Computed values

Calculations on the reaction [C2H5O]* + HfCl4 → Cl* + [C2H5O]HfCl3 at a full inhibitor layer of ethanol (bound by EtOH + OH* → C2H5O* + H2O; 3.4 per nm²) on amorphous MoO₃ surface bearing 4.1 OH groups per square nanometer, a model of the native oxide on Mo metal (in-plane cell area 1.46 nm²) with r2SCAN+rVV10 (remark: not checked against measurements; one patch of a glass that a learned potential made) yield an adsorbed-product state energy with respect to the isolated reactants of -0.96 eV and an overall energy change of reaction from isolated reactants to isolated products of 0.08 eV.
With transition-state theory on rev-vdW-DF2//r2SCAN+rVV10, we obtain for the reaction Ru(dmbd)(CO)3 → Ru(dmbd)(CO)2* + CO (Ru(dmbd)(CO)3 = tricarbonyl(2,3-dimethylbutadiene)ruthenium) on F-terminated TiN(111) (a full F monolayer on the sites of the next N layer) (0.93 nm² surface unit cell, gas-phase pressure of 10 Pa) (remark: this method missed its lab check on sticking probabilities; a higher saddle may lie on the way; an upper limit) an Arrhenius E_a of the reaction from the adsorbed state at 250 °C of 1.73 eV, a common logarithm of the forward reaction rate coefficient (per second, from the adsorbed state) at 250 °C of -3.0 and a log10 of the reaction probability per surface collision at 250 °C of -17.4.